Calculated properties

cubic SiC in #216, substitutional In on the Si site at the C core of the Lomer edge dislocation, Burgers vector 1/2⟨110⟩, line along ⟨110⟩, glide plane (001), core structure: 5/7 ring, one defect per 12.3 Å of line by r2SCAN meta-GGA (remark: this method missed its lab check in Si; the crystal between the cell's cores is strongly sheared) -> segregation energy to the dislocation for charge state -1, sign chosen so that positive means attraction 2.61 eV
amorphous In-Ga-Zn oxide (In:Ga:Zn = 2:1:2), O atom (bonded to 2 In and 1 Zn at 1.92 to 2.13 Å), defect-free, quenched sample 6 by HSE06 on r²SCAN geometries (remark: such values missed their lab check; a learned potential made the glass) -> nuclear quadrupole coupling constant C_Q of ¹⁷O 3.07 MHz
amorphous In-Zn mixed oxide with a molar In-to-Zn ratio of 1:3, Zn atom (bonded to 4 O at 1.89 to 2.07 Å), defect-free, melt-quenched sample 7 by r2SCAN meta-GGA (remark: such values missed their lab check; a learned potential made the glass) -> C_Q (e²qQ/h) of ⁶⁷Zn -21.5 MHz, electric field gradient asymmetry parameter 0.73
SiBrI/ZrSi<sub>2</sub>(021) (c < a < b setting, Si-terminated) by RPBE//rev-vdW-DF2 (remark: the same calculation in rev-vdW-DF2 missed its lab check) -> formation energy relative to HBr(g), SiH<sub>4</sub>(g), HI(g) and H<sub>2</sub>(g) -1.75 eV
CH<sub>3</sub>CH<sub>2</sub>I* → CH<sub>2</sub>CH<sub>2</sub>I* + H* step on ruthenium(0001) carrying 3.1 preadsorbed N,N'-dimethylacetamidinate (Me-amd) ligands per nm², 1.59 nm² cell, Me-amd: N,N'-dimethylacetamidinate by RPBE//rev-vdW-DF2 (remark: only an estimate, as no saddle converged; a reactant or product has no intact minimum; the clean surface's cell may differ in width; the clean surface's value is doubtful; further bonds break past the saddle) -> change in transition-state energy from the clean surface, with both energies relative to the gas 2.91 eV
cubic Fe in #229, point defect Cl<sub>i</sub>, FM state, most stable position, Cl 6-fold coordinated to Fe by RPBE (remark: rough, from a coarse k-mesh) -> defect relaxation volume 26.4 Å³
a shorted capacitor of wurtzite Zn0.67Mg0.33O (0001) between N-ended HfN(111) electrodes, 8 cation planes thick, ordered alloy with zigzag chains of the rarer cation, rock-salt HfN strained to fit the film, abrupt single-domain model by r²SCAN+rVV10 (remark: not checked against measurements; an electrode reconstructed; a band edge is near the Fermi level in r2SCAN+rVV10, so carriers may spill into the film) -> P<sub>z</sub>(mid-film structure) − P<sub>z</sub>(layered hexagonal) at zero field 80.7 μC cm⁻², electric displacement field at the center of the film 79.4 μC cm⁻²
cubic ordered Ga<sub>0.75</sub>Al<sub>0.25</sub>P in #215, point defect W<sub>i</sub>, alloy with an ordered atomic arrangement by HSE06 hybrid DFT (remark: a lower state may be missing; this method missed its lab check on levels) -> zero-phonon line energy E<sub>ZPL</sub> for capture of a hole by the defect with charge 0 1.16 eV, reorganisation energy λ for hole capture by a centre of charge 0 0.14 eV, mean phonon energy of the q → q + 1 hole-capture transition with q = 0 35 meV, lower bound on the Huang–Rhys factor S for hole capture in charge state 0 4.1, classical hole capture barrier (q = 0) 1.81 eV, emission peak energy for radiative hole capture in charge state 0 1.02 eV
HF attack on cluster-modeled low-k organosilicate (Si(OH)<sub>3</sub>-CH<sub>3</sub>) in water with Si-C bond rupture, 4 additional explicit water molecules, 1 M etchant, associative mechanism by PBE0-D3(BJ)/SMD//B3LYP-D4 (remark: this method missed its lab check) -> largest free energy barrier at 25 °C measured from the reactants or any preceding minimum 167.0 kJ mol⁻¹, log10 of the reaction rate per bond in 1/s from the Eyring equation at 25 °C with 1 M etchant -16.5
breaking of the Ti-O bond in a cluster model of TiO<sub>2</sub>, Ti(OH)<sub>3</sub>-OTi(OH)<sub>3</sub>, on reaction with HF in the aqueous phase, 6 additional explicit waters, etchant concentration 1 mol/L, via initial coordination of the entering group to the metal by LC-ωPBE-D3(BJ)/SMD//B3LYP-D4 (remark: this method missed its lab check; the metal has fewer neighbors than in many solids, so may react far more easily than its film; the metal may hold too few waters; ωB97M-V's barriers on metals are below measured ones; forms with a further bridge, which can be much lower, were left out) -> largest free energy barrier at 25 °C measured from the reactants or any preceding minimum 29.6 kJ mol⁻¹, log10 of the reaction rate per bond in 1/s from the Eyring equation at 25 °C with 1 M etchant 7.6
wurtzite BeO in P63mc, Cd migration by the vacancy mechanism, path: the lowest for long-range travel within one plane, on Be's site, paired with a vacancy of Be, charge -2 by GGA-PBEsol (remark: a rival form or path lies close; not checked against measurements) -> lowest eigenvalue of the saddle-point elastic dipole tensor relative to the orientation-averaged ground state (positive for lattice expansion) -6.6 eV, second-largest eigenvalue of the migration dipole tensor P<sub>sad</sub> − ⟨P<sub>gs</sub>⟩, ground state averaged over its orientations, positive sign for dilation 2.2 eV, largest principal value of the saddle-point elastic dipole tensor relative to the orientationally averaged ground-state dipole tensor (positive for lattice expansion) 5.8 eV
baddeleyite (ZrO<sub>2</sub>), point defect Ir<sub>Zr</sub>, charge +1, spin 1, about C1 symmetry, nucleus: Zr with 7 O at 2.04 to 2.39 Å, 3.37 Å from the atom with the most spin by HSE06 hybrid DFT (remark: hardly checked against measurements for such a metal; the ground state is unsure; the isotropic part lacks core polarization) -> b(⁹¹Zr) (axial hf coupling, A∥ = a + 2b) -1.05 MHz